DFT results

r2SCAN predicts that IrPt2Sn4 [R-3m] has a mean Bader effective charge QB of Ir of -0.94 e, a mean Bader effective charge QB of Pt of -1.12 e and a mean Bader effective charge QB of Sn of 0.80 e.